r²SCAN+D3(BJ)-ATM run on ScAuSnS2Se in Cmcm, bromine-for-selenium substitution (Br_Se), substituted fraction x = 1/6 (remark: doubtful) finished: substitutional energy = 0.03 eV
DFT-PBEsol run on Pd5CuIn4 in P4/mmm, (110) surface, 6.8 Å film finished: work function = 4.64 eV
DFT-r2SCAN run on Cu2BSe3 in Cmc21 finished: formation energy from the elements = -0.20 eV/atom
DFT-PBEsol run on Ir3Co4 in P-1, (001) slab, 11.6 Å thick film finished: net magnetic moment μ = 0.78 Bohr magnetons per atom
DFT-HSE06 run on Mg3La2Pd2, (100) film, about 14 Å thick (on the ordered crystal's own axes) finished: density of electronic states g(E) within roughly 0.2 eV on either side of the Fermi level = 0.445 states/eV per atom
DFT-HSE06 run on MnPt3O8 in R-3m (remark: not the ground state) finished: largest on-site spin moment = 2.931 μ_B
DFT-PBEsol run on Fe2Ge in I4/mmm, (110) slab, 10.8 Å thick film finished: density of electronic states g(E) within roughly 0.2 eV on either side of the Fermi level = 0.732 states/eV per atom, spin polarization near the Fermi level = -33.33 %, largest on-site spin moment = 2.382 μ_B
SevenNet-0 (machine-learned potential) run on LiBaBi in P63/mmc finished: formation energy from the elements = -0.87 eV/atom